## AlCuPtRh (F4̄3m, #216)
SevenNet-0 (machine-learned potential) results
volume: 14.0 Å3/atom

## Sn₂ZrPb₃O₉ (Cmm2, #35)
MACE-MPA-0 (machine-learned potential) results
volume: 14.6 Å3/atom